Simulation summary

Crystal; Symmetry; Case; Theory; Remark; Result
sinoite (Si2ON2); -; P dopant on a N site; DFT (r2SCAN); this charge state isn't settled; Bader charge of the P atom in charge state -3 -1.86 e
Pb2ZrTiO6; R3m; P dopant on a Pb site, on the 3a site with 9 O neighbours at a mean 2.77 Å; DFT (r2SCAN); this charge state isn't settled; "Bader charge of the P atom in charge state +3 3.87 e; Bader charge of the P atom in charge state +1 2.31 e; Bader charge of the P atom in charge state -1 1.11 e"
4H-SiC; P63mc; interstitial P; DFT (r2SCAN); -; "Bader charge of the P atom in charge state +3 1.32 e; Bader charge of the P atom in charge state +1 0.24 e; Bader charge of the P atom in charge state -1 -0.70 e"
Si-I; -; substitutional P dopant; DFT (r2SCAN); may be far off, from a poor partition; Bader charge of the P atom in charge state +1 -1.55 e
monoclinic HfO2; P2_1/c; P dopant on a Hf site; DFT (r2SCAN); -; "Bader charge of the P atom in charge state +1 3.84 e; Bader charge of the P atom in charge state -1 2.34 e"
ordered Ge0.25Si0.75; P-4m2; interstitial P, an ordered alloy; DFT (r2SCAN); may be far off, from a poor partition; "Bader charge of the P atom in charge state +1 -1.25 e; Bader charge of the P atom in charge state 0 -1.38 e; Bader charge of the P atom in charge state -1 -1.50 e"
ordered Hf0.5Zr0.5O2; Cmmm; P dopant on a Zr site; DFT (r2SCAN); -; "Bader charge of the P atom in charge state +1 3.83 e; Bader charge of the P atom in charge state -1 2.28 e"
P adatom on a freestanding 2H-MoTe2 monolayer; -; -; hybrid DFT (HSE06); such sites, shapes and spins missed their lab check; "Bader charge of the P atom in charge state +1 0.06 e; overall spin moment when the charge is 0 1 μB; d(P–Te) to the nearest neighbour at q = 0 2.37 Å; h_P above the outer atomic plane (q = 0) 2.24 Å; Bader charge of the P atom in charge state 0 -0.24 e; overall spin moment when the charge is -1 0.0 μB"